Simulation summary

Crystal, Space group, System, Theory, Remark, Result
orthorhombic Co4Pt, "Immm, No. 71", with the lattice vectors of Co4Ni, HSEsol, doubtful: the cell isn't fully relaxed, density of states within about 0.2 eV of the Fermi level 0.433 states/eV per atom; spin polarisation near the Fermi level -47.02 %; largest spin moment on one atom 2.147 μB
tetragonal Cd3Ir2Ag, "P4/mmm, No. 123", -, AM05, -, density of states within about 0.2 eV of the Fermi level 0.380 states/eV per atom
tetragonal CuPt4, "I4/m, No. 87", biaxially strained by +1.6% in the (001) plane, r²SCAN-L, -, "density of states within about 0.2 eV of the Fermi level 1.244 states/eV per atom; energy relative to the unstrained cell 3.021 meV/atom; mean in-plane stress, positive in tension 2.030 GPa"
trigonal Ge3Si2C, "P3m1, No. 156", biaxially strained by +2.4% in the (11-20) plane, GFN1-xTB (tight binding), -, "density of states within about 0.2 eV of the Fermi level 0.162 states/eV per atom; energy relative to the unstrained cell 5.329 meV/atom; mean in-plane stress, positive in tension 1.592 GPa"
Ca3MgAg2, P4/mmm, -, DFT-r2SCAN, -, "density of states within about 0.2 eV of the Fermi level 0.777 states/eV per atom; Drude plasma energy (mean over directions) 5.557 eV; Drude plasma energy (in the basal plane) 5.657 eV; Drude plasma energy (along c) 5.350 eV; resistivity times mean free path, ρλ (mean over directions) 11.42 10⁻¹⁶ Ω m²; resistivity times mean free path, ρλ (in the basal plane) 11.09 10⁻¹⁶ Ω m²"
cubic TiCu7, "Fm-3m, No. 225", with the lattice vectors of TiIr7, PBEsol+SOC, -, "density of states within about 0.2 eV of the Fermi level 0.814 states/eV per atom; largest orbital moment on one atom, in size 0.010 μB"
rhombohedral V2CuC, "R3m, No. 160", with the lattice vectors of V2RhC, r²SCAN+SOC, -, density of states within about 0.2 eV of the Fermi level 0.894 states/eV per atom; mean Fermi velocity 2.396 10⁵ m/s
orthorhombic Mg2La3Ga, "Cmmm, No. 65", -, SG4, "doubtful: the average over energy may be far from the value at the Fermi level itself, and can even change the other way", density of states within about 0.2 eV of the Fermi level 1.012 states/eV per atom